First-principles data

formula, space group, theory, remark, result, observed
GaAs0.625P0.375/Al0.5Ga0.5As0.625P0.375 on GaAs(001), -, HSE06 with spin–orbit coupling, -, electron barrier from the first layer into the second -0.0267 eV; hole barrier from the first layer into the second 0.306 eV; calculated first layer's gap 1.62 eV; calculated second layer's gap 1.90 eV, -
2L-PdSeS, -, r2SCAN+rVV10, -, normal stiffness 77.5 GPa/nm; shear stiffness 22.6 GPa/nm; gap between the layers' outermost nuclei 2.39 Å, -
hafnium silicate, I41/amd, DD-RSH-CAM, -, calculated band gap by DD-RSH-CAM 8.95 eV, HfSiO4 (amorphous): band gap 6.0 eV
"CrB-type NiB (111) grown on rhombohedral LaCuO2 (01-12), lattice match 2", -, r2SCAN+rVV10, this method failed a lab check: work of separation, work of separation 1.73 J/m², -
Fm-3m Pt(100) on P21/c As2S3(010), -, r2SCAN+rVV10, this method failed a lab check: work of separation, work of separation 1.75 J/m², -
bcc Li (110) grown on monoclinic NbTe2 (20-1), -, r2SCAN+rVV10, -, work of separation 1.39 J/m²; shortest distance across 2.60 Å; contact potential -1.75 eV, -
Al0.6875Ga0.3125As0.5P0.5/In0.3125Ga0.6875P on In0.5625Ga0.4375P(001), -, HSE06 with spin–orbit coupling, -, electron barrier from the first layer into the second 0.180 eV; hole barrier from the first layer into the second -0.136 eV; calculated first layer's gap 1.82 eV; calculated second layer's gap 1.86 eV, -
hexagonal VP (10-10) grown on cubic ZnSe (110), -, r2SCAN+rVV10, this method failed a lab check: work of separation, work of separation 0.563 J/m², -
cubic TiN (100) grown on cubic CaO (100), -, r2SCAN+rVV10, -, shortest distance across 2.12 Å; interface dipole 1.32 eV, -
ε-ZnO2H2 (001) with a tetragonal Ta5Si3 (110) overlayer, -, r2SCAN+rVV10 with HSE06 band edges, this method failed a lab check: a barrier's change between two metals on one substrate, electron barrier 0.492 eV; hole barrier 4.43 eV, -
P6/mmm NbAu2(10-11) on Pm-3m NiAl(110), -, r2SCAN+rVV10, -, work of separation 3.15 J/m²; shortest distance across 2.49 Å; contact potential -0.143 eV, -
"film of defect chalcopyrite ZnIn2Te4 (001) on cuprite Cu2O (110), lattice match 2", -, r2SCAN+rVV10 with HSE06 band edges, -, valence offset (film less substrate) 0.391 eV; conduction offset (film less substrate) -0.115 eV, -